Calculated properties

Compound	Space group	System	Theory	Remark	Result
Ag6SrAs2	P4/mmm, no. 123	substitutional copper impurity at the silver site (site 1 of 3), on 1 of 24 sublattice sites	WC	-	density of states within about 0.4 eV of the Fermi level 0.315 states/eV per atom
Cr3Si-type NiV3	-	substitutional lead impurity at the vanadium site, on 1 of 24 sublattice sites	DFT-PBEsol	-	substitution energy 1.82 eV
YPdSn	P31m	Pt substituting for Pd (next to 6 Sn and 3 Y), 1 in 9	DFT-PBEsol	-	density of states within about 0.4 eV of the Fermi level 0.395 states/eV per atom
InCuAuY	F-43m, no. 216	(110)-oriented surface, 7.1 Å thick	DFT-r2SCAN	-	mean distance to the nearest neighbour 2.808 Å; distance between the film's outermost nuclei 5.170 Å; shortest distance between two atoms 2.702 Å
Sr5S4Se	C2/m, no. 12	(100)-oriented surface, 12.3 Å thick	TM	-	computed band gap 0.93 eV
Al2Ga2Te3Se3	P1, no. 1	-	PET-OMat-S (machine-learned potential)	-	volume 29.2 Å³/atom
AlIn5	Cmmm, no. 65	(100)-oriented surface, 10.1 Å thick	DFT-PBEsol	-	surface energy 0.41 J/m2
Ga3InSe4	-	substitutional silicon impurity at the gallium site (site 1 of 3) in a sheet, 5.56% Si doping	DFT-HSE06	doubtful	work function 3.69 eV
Sn3AuBa	I4mm, no. 107	(100)-oriented surface, 5.0 Å thick	DFT-HSE06	-	work function 4.04 eV
silver(II,III) oxide	P21/c, no. 14	(010)-oriented surface, 9.2 Å thick	DFT (LDA)	doubtful: it includes the strain energy of another functional's geometry	surface energy 1.28 J/m2
ZrLa2CaO6	R-3, no. 148	(11-20)-oriented surface, 6.0 Å thick	DFT-r2SCAN	-	electron affinity 1.59 eV
Co2NiB	C2	Fe substituting for Ni, 1 in 8	HISS	-	density of states within about 0.4 eV of the Fermi level 0.182 states/eV per atom; spin polarisation near the Fermi level 7.61 %; net spin moment of the cell 33.26 μB; largest spin moment on one atom 3.186 μB
Ni2TeSe3	-	2D slab	DFT-r2SCAN	-	work function 4.90 eV
IrCo3Mo12	Fm-3, no. 202	-	DFT-r2SCAN	-	density of states within about 0.4 eV of the Fermi level 0.874 states/eV per atom; spin polarisation near the Fermi level -19.92 %; largest spin moment on one atom 1.751 μB; energy of mixing from Mo3Ir and Mo3Co in the Pm-3n structure -6.091 meV/atom
Ga4AlSb5	I-4	(100) surface, 9.7 Å film	DFT-PBEsol	-	electron affinity 4.22 eV
Sc5MgN6	C2/m, no. 12	-	DFT-PBEsol	-	volume 11.1 Å³/atom
Ga3InZn4La2	P-4m2, no. 115	-	DFT-r2SCAN	-	density of states within about 0.4 eV of the Fermi level 0.275 states/eV per atom
AlPtRhHf	I-4m2, no. 119	-	r²SCAN+D3(BJ)-ATM+SOC	-	density of states within about 0.4 eV of the Fermi level 0.267 states/eV per atom
Sr2GeO4	P21/c	Fe substituting for Ge, 1 in 4	PBEsol+SOC	-	net spin moment of the cell 3.996 μB; largest spin moment on one atom 2.892 μB; largest orbital moment on one atom, in size 0.017 μB
Al2Cu3CoHf2	P3m1, no. 156	neutral aluminum antisite on the copper site (next to 3 Al, 1 Co, 3 Cu and 4 Hf), supercell size: 32 atoms	DFT-PBEsol	-	density of states within about 0.4 eV of the Fermi level 0.451 states/eV per atom
Al3Co2	I4/mmm, no. 139	(001)-oriented surface, 14.1 Å thick	DFT-PBEsol	-	net moment 0.24 μB/atom
alpha-silver gallium oxide	-	substitutional aluminum impurity at the silver site, on 1 of 7 sublattice sites	SCAN+rVV10	doubtful: it includes the strain energy of another functional's geometry	substitution energy -0.91 eV
Ta2LaBa3O9	P-3m1, no. 164	-	DFT-PBEsol	-	density of states within about 0.4 eV of the Fermi level 0.210 states/eV per atom
Pd2Sr3As3	Cmcm, no. 63	-	DFT-r2SCAN	-	lattice constant a 4.354 Å; lattice constant b 11.31 Å; lattice constant c 16.02 Å; density 5.895 g/cm³; mean distance to the nearest neighbour 2.768 Å; shortest distance between two atoms 2.503 Å
NiPd3Pt4	C2/m, no. 12	neutral palladium antisite on the platinum site (next to 1 Ni, 7 Pd and 4 Pt), supercell size: 32 atoms	DFT-PBEsol	-	density of states within about 0.4 eV of the Fermi level 1.536 states/eV per atom; spin polarisation near the Fermi level -16.43 %; net spin moment of the cell 6.915 μB; largest spin moment on one atom 0.774 μB
CrTi2N3	C2/m, no. 12	substitutional bismuth impurity at the titanium site (site 2 of 3), 12.5% Bi doping	DFT-r2SCAN	doubtful	density of states within about 0.4 eV of the Fermi level 0.371 states/eV per atom; spin polarisation near the Fermi level -24.24 %; net spin moment of the cell 6.627 μB; largest spin moment on one atom 2.304 μB
Ti4CrPd3	P4/mmm	-	DFT-PBEsol	-	lattice constant a 2.920 Å; lattice constant c 13.79 Å; density 7.950 g/cm³; mean distance to the nearest neighbour 2.663 Å; shortest distance between two atoms 2.530 Å
cubic double perovskite strontium aluminum tantalate	-	substitutional indium impurity at the strontium site, on 1 of 8 sublattice sites	DD-r²SCANH	-	computed gap between filled and empty levels 2.204 eV; net spin moment of the cell 1 μB; largest spin moment on one atom 0.513 μB
BNbO4	F-43m	(110) surface, 13.4 Å film	DFT (LDA)	doubtful: it includes the strain energy of another functional's geometry	surface energy 1.77 J/m2
Cr3CN	Cmcm, no. 63	-	SOGGA	-	density of states within about 0.4 eV of the Fermi level 0.868 states/eV per atom
In2Ni9La	P4/mbm, no. 127	-	DFT-PBEsol	-	volume 13.5 Å³/atom
CoCrAs2	Pmn21	(100) surface, 6.9 Å film	r²SCAN+rVV10	-	work function 4.82 eV